Simulation summary

In3AuZr4 in P4/mmm, No. 123, neutral In vacancy (site 1 of 2), relative to the pure elements, supercell of 32 atoms
functional: PBEsol
formation energy: 2.6 eV

AuLaS2 in Pmma, No. 51, neutral Au-on-La antisite defect, relative to the pure elements, supercell of 32 atoms
functional: r2SCAN+D4
remark: doubtful: it includes the strain energy of another functional's geometry
formation energy: 8.0 eV

Sc7GaN8 in C2/m, neutral N vacancy (site 3 of 4), 32-atom cell, from the pure elements
functional: PET-OMat-S (machine-learned potential)
formation energy: 3.7 eV

Al3Zn2NiY3 in P-62m, No. 189, neutral Y vacancy, relative to the pure elements, supercell of 27 atoms
functional: HSE06
remark: doubtful: it includes the strain energy of another functional's geometry
formation energy: 3.5 eV